DFT results

Within r²SCAN+SOC, P at the As position (P_As) in Nb2BAs [P6_3/mmc] (1 in 8) is found to have a density of states within about 0.4 eV of the Fermi energy of 0.279 states/eV per atom. Within HSE06, the (110) facet of intermetallic NbRhAl2 [P4/mmm] (6.2 Å film) is found to have a theoretical Eg of 0.00 eV. Within r²SCAN, the (110) facet of cobalt zinc germanide Co2ZnGe [P4/mmm] (6.0 Å film) is found to have a theoretical Eg of 0.00 eV. Within r²SCAN, a neutral missing Sr atom (v_Sr) in strontium ruthenium rhodium germanide Sr2RuRhGe2 [P-4m2] (24-atom cell) is found to have a density of states within about 0.4 eV of the Fermi energy of 0.425 states/eV per atom. the tantalum tungsten vanadium sulfide Ta2WVS8 [P3m1] was studied in PBEsol+DMFT, where its maximum long-time d-shell magnetic moment in the paramagnetic phase equals 0.606 Bohr magnetons and its highest instantaneous on-site magnetic moment of the d electrons equals 1.852 Bohr magnetons. Within PET-MAD-S 1.6 (machine-learned potential), the neutral Zr self-interstitial (Zr_i) in Zr5Ge2Sb [Fmmm] (32-atom cell, from the pure elements) is found to have a formation energy of 4.21 eV. A neutral Si vacancy (next to 3 Pt) in Mg4IrPtSi2 [P-6m2] (32-atom cell, from the pure elements) was studied in vdW-DF2 (remark: doubtful: it includes the strain energy of another functional's geometry), where its formation energy equals 0.30 eV. the beryllium zinc mercury telluride BeZn2Hg2Te5 [Pm] was studied in PBEsol, where its electron effective mass equals 0.05 m0. Within TM, In substituting for Ge (next to 1 Ge and 4 Rh) in Y2IrRh3Ge4 [C222] (1 in 12) is found to have a density of states within about 0.4 eV of the Fermi energy of 0.446 states/eV per atom. Within r²SCAN-L, the (101) facet of intermetallic TaCo4Al5 [P4/mmm] (8.3 Å film) is found to have a density of states within about 0.2 eV of the Fermi energy of 0.672 states/eV per atom. W at the Cu position (W_Cu) (next to 4 Al and 4 Cu) in β1-Cu3Al [Fm-3m] (1 in 24) was studied in HSE06, where its ΔE_sub equals 2.17 eV. The (10-10) facet of cadmium oxide [P6_3/m] (19.7 Å film) was studied in PBEsol, where its electron affinity equals 4.73 eV. Within r²SCAN+SOC, a neutral Ge-on-Sn antisite (Ge_Sn) (site 2 of 4) in tin germanide Sn2Ge5 [P1] (28-atom cell, Sn-rich) (remark: doubtful: it includes the strain energy of another functional's geometry) is found to have a formation energy of -0.10 eV. Within PBEsol+SOC, the (100) surface of CeNi2P2 [I4/mmm] (5.8 Å film) is found to have a density of states within about 0.2 eV of the Fermi energy of 1.947 states/eV per atom. The (100) facet of intermetallic Au2Cu2SnBi [I4mm] (6.3 Å film) was studied in r²SCAN, where its work function equals 4.45 eV. Within HSEsol, the (100) facet of strontium cobalt nickel phosphide SrCoNiP2 [I-4m2] (3.8 Å film) is found to have a largest single-site spin moment (m_max) of 1.245 Bohr magnetons.